Computed values

At the DFT-r2SCAN level, orthorhombic ordered Mg0.5Cd0.5S (No. 33) shows a ground-state exciton binding energy including lattice screening of 0.0645 eV, a lowest-exciton radius r_exc including lattice polarization of 15.2 angstrom, a phonon energy at which the cumulative ionic screening reaches 90% of its total of 49 meV, a phonon-screening-induced relative reduction in E_b of the lowest exciton of 46 % and a ratio E_b/ħω_ph for the direct exciton and the highest-frequency polar phonons of 1.32.